Calculated properties

Crystal & Symmetry & System & Theory & Result \\
\hline
Ga$_{2}$NiCa (001) surface & Cmcm, orthorhombic & d$_{slab}$ = 6.9 Å & GGA-PBEsol & vacuum work function 3.97 eV \\
AlMn$_{8}$NbHf$_{2}$ & P3m1, trigonal & - & r²SCAN & spin polarization around the Fermi energy 16.10 %; maximum local spin moment 2.456 Bohr magnetons \\
Zn$_{7}$SeTe$_{6}$ & R3m, rhombohedral & point defect Sb$_{Te}$ (site 4 of 6), 1 of 18 replaced & HSE & computed HOMO-LUMO gap 0.000 eV \\
Mo & Im-3m & - & HSE & DOS within ~0.4 eV of E$_{F}$ 0.476 states/eV per atom \\